DFT results

r2SCAN+rVV10 gives monoclinic Cs₂Ag₂SrI₆ (#12) a mean net atomic charge of Cs from Bader analysis of 0.85 e, a mean net atomic charge of Ag from Bader analysis of 0.32 e, a mean net atomic charge of Sr from Bader analysis of 1.53 e and a mean net atomic charge of I from Bader analysis of -0.65 e. DFT (r2SCAN) predicts that orthorhombic FeCoNi₂ (#65) has a mean net atomic charge of Fe from Bader analysis of 0.38 e, a mean net atomic charge of Co from Bader analysis of 0.10 e and a mean net atomic charge of Ni from Bader analysis of -0.24 e. DFT (r2SCAN) predicts that orthorhombic CaNiRh (#74) has a mean net atomic charge of Ca from Bader analysis of 1.30 e, a mean net atomic charge of Ni from Bader analysis of -0.38 e and a mean net atomic charge of Rh from Bader analysis of -0.92 e. DFT (r2SCAN) gives BaSr6Ca2 (C2/m) a mean net atomic charge of Ba from Bader analysis of 0.32 e, a mean net atomic charge of Sr from Bader analysis of 0.26 e and a mean net atomic charge of Ca from Bader analysis of -0.95 e. DFT (r2SCAN) gives tetragonal ScHfZnAl (#99) a mean net atomic charge of Sc from Bader analysis of 1.35 e, a mean net atomic charge of Hf from Bader analysis of 0.86 e, a mean net atomic charge of Zn from Bader analysis of -1.14 e and a mean net atomic charge of Al from Bader analysis of -1.06 e. DFT (r2SCAN) predicts that TiVZn (P21/m) has a mean net atomic charge of Ti from Bader analysis of 0.95 e, a mean net atomic charge of V from Bader analysis of -0.17 e and a mean net atomic charge of Zn from Bader analysis of -0.77 e. DFT (r2SCAN) predicts that Zr2PtGa2 (P4/mbm) has a mean net atomic charge of Zr from Bader analysis of 1.47 e, a mean net atomic charge of Pt from Bader analysis of -1.71 e and a mean net atomic charge of Ga from Bader analysis of -0.62 e. DFT (r2SCAN) predicts that La6Au2CO (P21/c) has a mean net atomic charge of La from Bader analysis of 1.32 e, a mean net atomic charge of Au from Bader analysis of -2.21 e, a mean net atomic charge of C from Bader analysis of -2.04 e and a mean net atomic charge of O from Bader analysis of -1.46 e.